Computed values

crystal & case & theory & remark & lowest segregation energy E$_{seg}$,min with respect to the most stable solute site in bulk Mo (negative if bound) [eV] \\
\hline
W at the Σ3 (111)[1-10] symmetric tilt grain boundary in bcc Mo & 1.45 solute atoms per nm² & RPBE & the same calculation in r2SCAN missed its lab check; the solute's site lies off the boundary plane & 0.00 \\